{"compound": "Co4GaMn3", "space_group": "I4/mmm, No. 139", "method": "r2SCAN", "density ρ [g cm⁻³]": 8.54, "E_compound − E_competing phases [meV per atom]": 46, "cohesive energy per atom [eV atom⁻¹]": 4.09, "DOS at the Fermi level [per eV per atom]": 0.62}
{"compound": "BiInO4", "space_group": "Cmmm, No. 65", "method": "r2SCAN", "density ρ [g cm⁻³]": 8.03, "E_compound − E_competing phases [meV per atom]": 27, "cohesive energy per atom [eV atom⁻¹]": 3.97, "DOS at the Fermi level [per eV per atom]": 0.01}
{"compound": "SrNdPt4", "space_group": "F-43m", "method": "r2SCAN", "density ρ [g cm⁻³]": 14.29, "E_compound − E_competing phases [meV per atom]": 7, "DOS at the Fermi level [per eV per atom]": 0.73}
{"compound": "Sc2SeSi", "space_group": "I41/amd, No. 141", "method": "r²SCAN+rVV10", "density ρ [g cm⁻³]": 4.02, "E_compound − E_competing phases [meV per atom]": 55, "cohesive energy per atom [eV atom⁻¹]": 5.33, "DOS at the Fermi level [per eV per atom]": 0.16}
{"compound": "GaLuO6Zn3", "space_group": "R3m, No. 160", "method": "r2SCAN", "density ρ [g cm⁻³]": 6.78, "E_compound − E_competing phases [meV per atom]": 33, "cohesive energy per atom [eV atom⁻¹]": 4.83}
{"compound": "Li2CaSiS4", "space_group": "I-42m", "method": "r2SCAN", "density ρ [g cm⁻³]": 2.26, "E_compound − E_competing phases [meV per atom]": 9, "cohesive energy per atom [eV atom⁻¹]": 4.23}
{"compound": "EuCd2I6", "space_group": "P-31m", "method": "r²SCAN+rVV10", "density ρ [g cm⁻³]": 5.39, "E_compound − E_competing phases [meV per atom]": 23, "cohesive energy per atom [eV atom⁻¹]": 2.58}
{"compound": "vanadium arsenide (VAs)", "space_group": "Cmcm, No. 63", "method": "r2SCAN", "density ρ [g cm⁻³]": 6.39, "E_compound − E_competing phases [meV per atom]": -88, "cohesive energy per atom [eV atom⁻¹]": 4.43, "DOS at the Fermi level [per eV per atom]": 0.29, "expt.": "VAs (Pnma): density = 6.28 g/cm³"}